DFT results

* SmGeO [R-3m]: r²SCAN r2SCAN-calculated ε_inf 10.63
* SrNaP [P6̄2m, hexagonal]: r²SCAN r2SCAN-calculated ε_inf 6.70
* Na2Te2O7 [Imma]: r²SCAN r2SCAN-calculated ε_inf 3.51
* defect chalcopyrite HgGa2Se4 [I-4]: r²SCAN r2SCAN-calculated ε_inf 7.61
* Ag₂SiSe₃ [P2₁/c, monoclinic]: r²SCAN r2SCAN-calculated ε_inf 7.06
* Ga₇SbSe₂₀ [Cm, monoclinic]: r²SCAN r2SCAN-calculated ε_inf 10.03
* InNaS₂ [Pna2₁, orthorhombic]: r²SCAN r2SCAN-calculated ε_inf 4.12
* GaZnSbTe [Pmn2₁, orthorhombic]: r²SCAN r2SCAN-calculated ε_inf 10.85